First-principles data

compound, symmetry, case, theory, remark, result
reaction Si2Cl6* → 2 SiCl3* on Ni-terminated δ-Ni2Si(100) (axes b < a < c) precovered with 1.9 PF3 per nm², -, 1.05 nm² of surface per periodic cell, RPBE//rev-vdW-DF2, "close to its periodic image, so may depend on the cell's size; only an estimate, as no saddle converged", transition-state energy relative to the separately adsorbed products 3.26 eV
GaAl7N8, Cm, "vanadium (V, which isn't a vacancy) on Al's site, an ordered alloy, on the 4b site with 4 N neighbours at a mean 1.89 Å", DFT (r2SCAN), -, "number of unpaired electrons in the +2 charge state 0.0; number of unpaired electrons in the +1 charge state 1; number of unpaired electrons in the 0 charge state 2; number of unpaired electrons in the -1 charge state 3; m_loc(V), q = +1, PAW-sphere projection 0.96 μB; m_loc(V), q = 0, PAW-sphere projection 1.80 μB"
dissociation step *RuCl2(CO)3 → *RuCl2(CO)2 + *CO on Si/Ru(0001) with 11.8 Si atoms per nm² already on the surface, -, 1.02 nm² of surface per periodic cell, harmonic transition-state theory on RPBE//rev-vdW-DF2, "the layer has a lower arrangement that the search missed; the barrier may be too high, as the path starts above the reactants' lowest state; the surface itself rearranges; the layer rearranges into a lower form than its reference; may be too fast, as any rise to the separated fragments isn't counted", log10 of the reactive sticking coefficient at 300 °C 0.0
Ir(111) with no preadsorbed species, -, "band of the rock of CH2 bonded to C and Ir (mixed with the rock of CH3 bonded to C; 2 modes per cell) at the reacting site after the step ZnEt* → Zn* + Et* (earlier: ZnEt2 dissociates at its bond to Et), cell covering 1.0 square nanometres", rev-vdW-DF2, not checked against measurements; the product may have lower forms, IR intensity per cell with the field normal to the surface 0.0 km/mol
reaction TiCpCl3* → TiCpCl2* + Cl* on Al-terminated Al3Ti(110) precovered with 5.0 C2H5 per nm², -, 1.4 nm² of surface per periodic cell, RPBE//rev-vdW-DF2, "the program warned about an electronic state; the layer rearranges into a higher form than its reference, and a lower one may exist", E_TS relative to the gas-phase reactant 1.57 eV
Cl transfer from adsorbed Al(acac)Cl to the Al/Ru-terminated RuAl(110) surface to leave adsorbed Al(acac), -, acac: acetylacetonate, optB88-vdW//rev-vdW-DF2, this method puts whole depositions too far uphill, "energy change of the surface reaction, each species adsorbed on its own 0.42 eV"
gaseous Y(NEtMe)2, -, name: bis(ethylmethylamido)yttrium, ωB97M-V//ωB97X-D3(BJ), not checked against measurements, adiabatic electron affinity (AEA) 0.74 eV
reaction Ti(N(CH3)2)3(Cp)* → Ti(cyclo[CCHCHCHCH])(N(CH3)2)3* + H* on Si-terminated C54-TiSi2(111) precovered with 2.8 (Cp) per nm², -, 1.82 nm² of surface per periodic cell, harmonic transition-state theory on RPBE//rev-vdW-DF2, "may be too fast, as any rise to the separated fragments isn't counted", "log10(s_r) at 300 °C, with s_r the reactive sticking coefficient without blocking by the layer -38.8"
zinc-blende CdTe, F-43m, "Ag on Cd's site next to a vacancy of Te, charge +1, atom: Cd with 3 Te at 2.76 to 2.77 Å, 3.5 Å from the defect", DFT (r2SCAN), -, net Bader charge on Cd in the ground state 0.57 e; Δq_Bader(Cd) relative to the pristine bulk -0.03 e
cubic CoSi2 (cobalt disilicide), No. 225, "Ca diffusion via vacancies, substitutional on the Si site, paired with V_Si", optB86b-vdW on r2SCAN geometries, not checked against measurements; the host rearranges differently round the pair and the lone vacancy, solute–vacancy binding enthalpy at 0 K (positive when the pair is bound) 2.81 eV
cubic Ge (germanium), No. 227, "Pd_Ge at a Lomer edge dislocation, Burgers vector 1/2⟨110⟩, line along ⟨110⟩, glide plane (001), core structure: 5/7 ring, one defect per 16.1 Å of line", HSE06 on r2SCAN geometries, not checked against measurements; an electronic state is unsure; the crystal between the cell's cores is strongly sheared, "lowest-formation-energy charge state in the dislocation core, E_F − E_V = 12% of E_g 0.00 e; equilibrium charge state q in the bulk for E_F = E_VBM + 12% of E_g 0.00 e; ε(+1/0) − E_VBM in the bulk 0.07 eV; ε(0/-1) − E_VBM in the bulk 0.44 eV; ε(-1/-2) − E_VBM in the bulk 0.65 eV"
A-type lanthana, -, "Hf–Al complex (Hf_La–Al_La), charge -1, C1 symmetry, local vibrational mode: the highest of 4 found about its light atoms, mainly a stretch of O-Al", DFT (r2SCAN), "its lab check passed, but had no case like this", vibrational frequency in the harmonic approximation 732 cm^-1; harmonic vibrational frequency with ¹⁸O substituted for ¹⁶O at an O site 1.77 Å from the defect Al atom 711 cm^-1